{"formula": "Mo–N bond-breaking step in wet etching of surface-oxidized molybdenum nitride by aqueous H2O2 (MoO2(OH)-NHMoO2OH cluster, no O–O scission)", "case": "3 additional explicit water molecules, 1 M etchant, pathway in which the metal first binds the incoming group", "xc": "PBE0-D3(BJ)/SMD//B3LYP-D4", "remark": "this method missed its lab check; the metal has fewer neighbors than in many solids, so may react far more easily than its film; the metal may hold too few waters; ωB97M-V's barriers on metals are below measured ones; forms with a further bridge, which can be much lower, were left out", "Gibbs energy barrier at 25 °C (largest rise from the reactants or any minimum reached first) [kJ/mol]": 8.4, "log10 of the Eyring rate per bond in s⁻¹ (25 °C, 1 mol/L of etchant)": 11.3}
{"formula": "rock-salt magnesium oxide", "case": "N_O, net magnetization 0 μB (q = +3), 1 μB (q = +2)", "xc": "HSE06", "remark": "it has rearranged away from the named sites; a lower electronic state was found; one charge is never the lowest (negative U); the carrier changes its orbital on the way; one vibration describes it poorly; such barriers missed their lab check, and real ones can be far lower", "classical capture barrier from the configuration-coordinate curves (hole capture at charge +2) [eV]": 0.87}
{"formula": "InGaZnO4 in the amorphous phase", "case": "O atom (bonded to 1 In, 1 Ga and 1 Zn; 3.62 Å from the defect) at an O vacancy with one H 4.0 Å away (charge -1; as H on metal; the missing O was bonded to 1 In, 1 Ga and 1 Zn; the metals nearest to the vacant site are Ga at 1.4 Å, In at 1.7 Å, Zn at 2.2 Å, Zn at 3.3 Å and In at 3.5 Å)", "xc": "LAK on r²SCAN geometries", "remark": "such values missed their lab check; a learned potential made the glass; metals trap two of the electrons, and in HSE06 such forms are almost never as stable as charge +1", "quadrupole coupling C_Q of ¹⁷O [MHz]": 4.22}
{"formula": "molybdenum mononitride (MoN)", "sg": "Pnma, No. 62", "case": "Sc in solid solution, chemical-potential range limited by precipitation of the pure elements or by vacancies forming spontaneously, without other compounds as competing phases", "xc": "optB86b-vdW on r²SCAN geometries", "remark": "the same calculation in r2SCAN missed its lab check; the perfect host can distort, which makes this less sure; this route is in doubt", "equilibrium activation energy of diffusion by Mo vacancies, from its most stable site (Mo-rich) [eV]": 3.80, "equilibrium activation energy of diffusion by Mo vacancies, from its most stable site (N-rich) [eV]": 2.73}
{"formula": "α-alumina", "case": "C_Al–F_O center, charge +3, spin 1/2, about C1 symmetry, nucleus: Al with 6 O at 1.83 to 2.00 Å, 1.88 Å from the atom with the most spin", "xc": "r²SCAN on HSE06 geometries", "remark": "the sign means little, as η is near 1", "quadrupole coupling eQVzz/h of ²⁷Al [MHz]": 2.44}
{"formula": "a-InGaZnO (In:Ga:Zn = 1:1:4)", "case": "O atom (bonded to 2 In and 2 Zn; 2.65 Å from the defect) at an O vacancy with one H 3.6 Å away (charge -1; as H on metal; the missing O was bonded to 2 In and 2 Zn; the metals nearest to the vacant site are In at 1.8 Å, In at 2.1 Å, Zn at 2.3 Å, Zn at 2.4 Å and In at 3.5 Å)", "xc": "HSE06 on r²SCAN geometries", "remark": "such values missed their lab check; a learned potential made the glass; it may ionize in a larger cell; metals trap two of the electrons, and in HSE06 such forms are almost never as stable as charge +1", "quadrupole coupling C_Q of ¹⁷O [MHz]": -1.68}
{"formula": "niobium trialuminide (Al3Nb)", "sg": "I4/mmm, No. 139", "case": "N_i–V_Al center, D0_22 phase, vacant Al 4d site", "xc": "PBEsol", "remark": "not checked against measurements", "formation energy relative to that of N's most stable site (extreme Al-rich limit, where a native defect costs no energy) [eV]": 2.87, "formation energy relative to that of N's most stable site (extreme Nb-rich limit, where a native defect costs no energy) [eV]": 0.68, "formation energy relative to that of N's most stable site (chemical potentials midway between their two extremes) [eV]": 1.19}
{"formula": "gaseous BMe3(NHMe2)⁺", "case": "doublet, cation of: (dimethylamine)trimethylboron", "xc": "ωB97X-D3(BJ)", "Hirshfeld charge on the B atom [e]": 0.17, "least positive Hirshfeld charge on one methyl ligand [e]": 0.00, "most positive Hirshfeld charge on one methyl ligand [e]": 0.24, "Hirshfeld charge on the dimethylamine ligand [e]": 0.59, "Hirshfeld spin population on the B atom": 0.14, "lowest Hirshfeld spin population on one methyl ligand": 0.07}
{"formula": "NH2/NH-terminated β-Si3N4(0001) (6.0 and 6.0 nm⁻², respectively)", "case": "reaction Si-N-H* + Si2Cl6 → Si-N-Si(SiCl3)Cl2* + HCl (next cycle's ligand exchange; following N-H* + SiCl4 → N-SiCl3* + HCl and then N-SiCl3* + NH3 → N-SiCl2(NH2)* + HCl and then N-SiCl2(NH2)* + NH3 → N-SiCl(NH2)2* + HCl and then N-SiCl(NH2)2* + NH3 → N-Si(NH2)3* + HCl; the grafted Si is bonded to one NH of the surface; SiCl3 = trichlorosilyl), slab area 1.50 nm² per cell", "xc": "transition-state theory on HSE06-D3(BJ)//r²SCAN+rVV10 with a CCSD(T) cluster correction", "remark": "r2SCAN+rVV10 missed its lab check on barriers; the products lie above the transition state", "log10 of the rate constant of crossing the barrier in s⁻¹ (from the adsorbed state, 100 °C)": 10.5, "log10 of the rate constant of crossing the barrier in s⁻¹ (from the adsorbed state, 200 °C)": 11.2, "log10 of the rate constant of crossing the barrier in s⁻¹ (from the adsorbed state, 300 °C)": 11.7, "log10 of the rate constant of crossing the barrier in s⁻¹ (from the adsorbed state, 400 °C)": 12.0}
{"formula": "bare wurtzite ZnO(10-10)", "case": "recoil ejection of Zn from the surface, kick along the outward normal to the Zn atom, which has 3 Zn-O bonds to the surface and lies 0.34 Å below the highest atom, 1.34 nm² cell at 0 K", "xc": "r²SCAN", "remark": "not checked against measurements", "frozen-atom removal energy (to take neutral Zn far away with every atom frozen) [eV]": 6.45}
{"formula": "Ir(111) + 1/4 ML O (fcc hollows, 2×2)", "case": "band of the bend of CH bonded to two C and Ru (the 5th highest in wavenumber of 6 such; 7 modes per cell) at the reacting site after the step Ru(EtCp)2 → C14H17Ru* + H* (Ru(EtCp)2 dissociates at a C-H bond of an ethyl's CH3), supercell cross-section 1.0 nm²", "xc": "PBEsol", "remark": "not checked against measurements; the product may have lower forms", "infrared intensity (per cell, field normal to the surface) [km/mol]": 4.7}
{"formula": "tantalum (Ta)", "sg": "P42/mnm, No. 136", "case": "Ir_Ta, lowest-energy inequivalent site", "xc": "optB86b-vdW on r²SCAN geometries", "remark": "not checked against measurements", "solution energy (against bulk Ir) [eV]": -1.92}